Q: What does HSE06, on the structure from r2SCAN+rVV10, of the electrons alone, at long wavelengths give for Sn4O3F2 (#146)?
A: The Δn (HSE06) is 0.159 and the refractive index from the HSE06 hybrid functional is 2.366.

Task: estimate the HSE06, on the structure from r2SCAN, of the electrons alone, at long wavelengths result for CaTiO3 (R-3).
Answer: Δn (HSE06) 0.199 and refractive index from the HSE06 hybrid functional 2.015
In the lab, CaTiO3 (perovskite, Pnma) shows a refractive index of 2.34 (mean index). In the lab, CaTiO3 (perovskite, orthorhombic, Pnma) shows a size of the birefringence of 0.002 (single crystal, at 589 nm).

Task: estimate the HSE06, on the structure from r2SCAN+rVV10, of the electrons alone, at long wavelengths result for InSbTe3 (#160).
Answer: Δn (HSE06) 0.735 and refractive index from the HSE06 hybrid functional 4.637

Task: estimate the HSE06, on the structure from r2SCAN+rVV10, of the electrons alone, at long wavelengths result for Li3Ti4Pt4In3Sn (#160).
Answer: Δn (HSE06) 0.002 and refractive index from the HSE06 hybrid functional 4.271

Q: What does HSE06, on the structure from r2SCAN+rVV10, of the electrons alone, at long wavelengths give for TlI3 (P-3c1)?
A: The Δn (HSE06) is 0.103 and the refractive index from the HSE06 hybrid functional is 2.598.

Q: What does HSE06, on the structure from r2SCAN, of the electrons alone, at long wavelengths give for SiO2 (#12)?
A: The Δn (HSE06) is 0.229 and the refractive index from the HSE06 hybrid functional is 1.509.
Experiment gives SiO2 (amorphous) a refractive index of 1.46 (infrared). Experiment gives SiO2 (quartz, P3121) a size of the birefringence of 0.0088 (single crystal, at 1000 nm).

Task: estimate the HSE06, on the structure from r2SCAN, of the electrons alone, at long wavelengths result for CuInP4 (F222).
Answer: Δn (HSE06) 0.598 and refractive index from the HSE06 hybrid functional 3.576

Task: estimate the HSE06, on the structure from r2SCAN, of the electrons alone, at long wavelengths result for SiC (R-3).
Answer: Δn (HSE06) 0.007 and refractive index from the HSE06 hybrid functional 2.218
Measurements on SiC (hexagonal (synthetic moissanite), P63mc) find a size of the birefringence of 0.043 (single crystal, at 589 nm). Measurements on SiC (phase not stated) find a refractive index of 2.68.